Computed values

Within PBEsol+D3(BJ), ordered RbCaAs0.5Sb0.5 (P4mm) is found to have a formation enthalpy of -0.84 eV/atom. Cr2Au (I4/mmm) was studied in GGA-PBEsol (remark: doubtful), where its formation enthalpy equals 0.31 eV/atom. Within r2SCAN+rVV10, V2Se3Te (P3m1) (remark: doubtful: it includes the strain energy of another functional's geometry) is found to have a formation enthalpy of -0.71 eV/atom. In4PAsSb2 (P1) was studied in LDA (remark: doubtful: it includes the strain energy of another functional's geometry), where its formation enthalpy equals -0.10 eV/atom. Sn2GePb (P3m1) was studied in GGA-PBE (remark: doubtful: it includes the strain energy of another functional's geometry), where its formation enthalpy equals 0.17 eV/atom. Within GGA-PBE, a sheet of GeBiSbSe4 (remark: doubtful: it includes the strain energy of another functional's geometry) is found to have a formation enthalpy of -0.25 eV/atom. Within GGA-PBEsol, ordered ScRuAs0.5P0.5 (P-6) is found to have a formation enthalpy of -1.09 eV/atom. Mn3S2Se (I-4m2) was studied in PET-OMat-S (machine-learned potential) (remark: not the ground state), where its formation enthalpy equals -0.47 eV/atom. Within LDA, SnZnTe2 (P4mm) (remark: doubtful: it includes the strain energy of another functional's geometry) is found to have a formation enthalpy of 0.04 eV/atom. Ba4HfZrPb2O12 (P4/mmm) was studied in r²SCAN (remark: doubtful: it includes the strain energy of another functional's geometry), where its formation enthalpy equals -2.76 eV/atom. Within LDA, Pb2SnTiS6 (Pmm2) (remark: doubtful: it includes the strain energy of another functional's geometry) is found to have a formation enthalpy of -0.65 eV/atom. Within LAK, CaRuO3 (Cmcm) (remark: doubtful: it includes the strain energy of another functional's geometry) is found to have a formation enthalpy of -2.11 eV/atom. Within PBE+D3(BJ), SrPbSn2O6 (I-42m) (remark: doubtful: it includes the strain energy of another functional's geometry) is found to have a formation enthalpy of -1.90 eV/atom. HfMoV2O8 (P2) was studied in GGA-PBE, where its formation enthalpy equals -2.42 eV/atom. CsCaClI2 (P4/mmm) was studied in GGA-PBE, where its formation enthalpy equals -1.92 eV/atom. Within GGA-PBEsol, A15 V3Si (Pm-3n) (remark: doubtful: it includes the strain energy of another functional's geometry) is found to have a formation enthalpy of -0.50 eV/atom. Experiment gives V3Si (Pm-3n) a formation enthalpy of -36.9 kcal/mol (298 K). Within GGA-PBEsol, PbBeSSe (R3m) is found to have a formation enthalpy of -0.45 eV/atom. Within MS2, VNbO4 (P-4m2) (remark: doubtful: it includes the strain energy of another functional's geometry) is found to have a formation enthalpy of -2.54 eV/atom. TiCo6Ge6 (P6/mmm) was studied in GGA-PBE, where its formation enthalpy equals -0.28 eV/atom. Mn4N (P-43m) was studied in revPBE (remark: doubtful: it includes the strain energy of another functional's geometry), where its formation enthalpy equals 0.28 eV/atom. In experiments on Mn4N (ε, Pm-3m), the formation enthalpy is -30.5 kcal/mol, or -0.265 eV/atom (298 K). CoCu (P2/m) was studied in r²SCAN (remark: doubtful: it includes the strain energy of another functional's geometry), where its formation enthalpy equals 0.13 eV/atom. La3Se4Br (C2/m) was studied in GGA-PBEsol, where its formation enthalpy equals -1.89 eV/atom. Within MACE-MPA-0 (machine-learned potential), Ba3SeTe2 (P-6m2) is found to have a formation enthalpy of -1.83 eV/atom. A sheet of ZrSe2 was studied in GGA-PBE, where its formation enthalpy equals -1.40 eV/atom.